Computed values

- orthorhombic BaIrP(001) (Cmce, No. 64), 7.7 Å thick layer: PET-MAD-S 1.6 (machine-learned potential) γ_surf 1.36 J m⁻²
- orthorhombic HCdOF(010) (Pmn2₁, No. 31), 11.0 Å thick layer: HSE γ_surf 0.32 J m⁻²